Calculated properties

We ran r2SCAN+rVV10 on magnesium tetraphosphide (space group P21/c) and found that its shear modulus G is 42 GPa and its Young's modulus is 105 GPa.
When bismuth indium sulfide (BiInS3) (space group Pnma) (temperature: 600, bands: hse06, carriers: holes, doping: 19) is calculated with derived from AMSET without the carriers' screening of phonons (r2SCAN's bands fitted to HSE06's, with spin-orbit coupling), and from the phonons' Boltzmann equation (r2SCAN+rVV10), the maximum p-type thermoelectric figure of merit at 600 K (κL scaled from 300 K) is 0.336.
When pyrochlore bismuth ruthenate is calculated with GGA-PBEsol, the bulk modulus B is 194 GPa.
When Hf2Se (space group P63/mmc) is calculated with r²SCAN, the enthalpy of formation is -0.93 eV/atom.
When magnesium manganese niobium oxide (Mg2MnNb2O8) (space group C2/c) is calculated with Boltzmann equation in r2SCAN+U (remark: without scattering by spins), the lattice thermal conductivity anisotropy κ_max/κ_min at 300 K (r2SCAN+U) is 1.53, the lattice thermal conductivity along the least conductive direction at 300 K (r2SCAN+U) is 4.02 W m⁻¹ K⁻¹ and the Tr(κph)/3 at 300 K from the phonon Boltzmann equation at the r2SCAN+U level is 4.83 W m⁻¹ K⁻¹.
When Cu2CdGeTeSe3 (space group Cm) is calculated with r²SCAN, the volume is 24.4 Å³ per atom.
We ran r²SCAN on a (10-11) slab of V6C2N (space group P-31m) and found that its E_surf is 3.00 J/m².
When Nb2FeCo3 intermetallic (space group P63/mmc) is calculated with r²SCAN, the theoretical band-gap energy is 0.00 eV.
When ScTcAl intermetallic (space group Imma) is calculated with r²SCAN, the net spin moment is 0.00 μB per atom.
We ran r²SCAN on ordered CuGaTe1.5S0.5 (space group C2) and found that its lattice thermal conductivity along the a axis at 300 K from the Boltzmann transport equation with r2SCAN is 7.50 W m⁻¹ K⁻¹, its lattice thermal conductivity along the b axis at 300 K (BTE, r2SCAN) is 7.02 W m⁻¹ K⁻¹, its κph ∥ c (300 K, BTE, r2SCAN) is 6.97 W m⁻¹ K⁻¹, its phonon mean free path at 50% cumulative lattice thermal conductivity at 300 K (BTE, r2SCAN) is 114.5 nm, its isotope-pure κph at T = 300 K, averaged over directions (BTE, r2SCAN) is 7.28 W m⁻¹ K⁻¹ and its Γ_4ph/Γ_total of heat-carrying phonons at 300 K (r2SCAN, BTE) is 12.2 %.
When scandium vanadium oxide (Sc2V4O9) (space group P-3c1) is calculated with r²SCAN, the volume is 10.6 Å³ per atom.
We ran r2SCAN+U on lanthanum silver titanium oxide (LaAgTiO4) (space group P4/nmm) and found that its volumetric mass density is 6.35 g/cc and its energy relative to competing phases is 87 meV/atom.
When a (001) slab of ordered Li3Ta0.5Nb0.5Te4 (space group P-4m2) is calculated with r²SCAN (remark: may be polar), the E_surf is 0.32 J/m².
When erbium monosilicate (space group P21/c) is calculated with r²SCAN, the volumetric mass density is 7.57 g/cc and the energy relative to competing phases is 14 meV/atom. Experiment gives Er2SiO5 (C2/c) a density of 6.8 g/cm³.
We ran r2SCAN+D4 on bismuth selenide (Bi8Se3) (space group R-3m) and found that its hyperbolic bandwidth is 0.00 eV, its C* value in CIELAB colour space is 6, its lightness in CIE L*a*b* colour space is 81, its colour coordinate a* is 0.00, its CIELAB b* is -6 and its flat-surface solar absorptance is 44 %.
When Pt2InSe3 (space group P-3m1) is calculated with r2SCAN+rVV10, the volume is 21.1 Å³ per atom.
When MnAu5 (space group Pmmn) is calculated with r²SCAN, the net spin moment is 0.00 μB per atom.
We ran Boltzmann transport at a constant relaxation time (r2SCAN's bands fitted to HSE06's, with spin-orbit coupling) on monoclinic zinc tungstate (temperature: 900, bands: hse06, doping: 19) and found that its p-type Seebeck coefficient S (10¹⁹ cm⁻³, 900 K, CRTA) is 649 μV K⁻¹, its m*_cond (10¹⁹ holes/cm³, 900 K) is 4.10 mₑ, its Nv*K* (p-type, 10¹⁹ cm⁻³, 900 K) is 1.4, its peak thermoelectric power factor (PF) for holes at 900 K with a constant relaxation time of 10 fs is 41.6 μW/(cm K²), its (S²σ)_max for hole doping along the highest-PF axis (CRTA, τ = 10 fs, T = 900 K) is 48.9 μW/(cm K²) and its thermoelectric power factor (PF) anisotropy ratio, best/worst axis, with hole doping optimised for the best axis (T = 900 K) is 1.6.
We ran r²SCAN on a (101) slab of Al17O21N3 (space group P1) and found that its E_surf is 2.06 J/m².
We ran perturbation theory (r2SCAN) on ZnSeO3·H2O (space group P21/c) and found that its ε∞ used in AMSET is 3.0.
When yttrium aluminum germanide (Y2Al2Ge3) (space group C2/m) is calculated with r2SCAN, for the best-conducting or the mean polarisation (remark: above a zero of ε1 at 0.93 eV that is too damped to count), the lowest plasmon energy (best-conducting or mean polarization) is 15.41 eV.
When lanthanum aluminum germanide (LaAlGe2) (space group P-3m1) is calculated with GGA-PBEsol, the logarithmic average phonon frequency ω_log is 11.3 meV, the intrinsic London penetration depth is 72 nm, the ξ_clean is 140 nm, the superconducting gap anisotropy on the Fermi surface is 70 % and the λ⟨ω²⟩ is 191 meV².
When Mg2Au intermetallic (space group I4/mcm) is calculated with r²SCAN, the net spin moment is 0.00 μB per atom.
We ran r²SCAN on CaBi2Se4 (space group Pm) and found that its net spin moment is 0.00 μB per atom.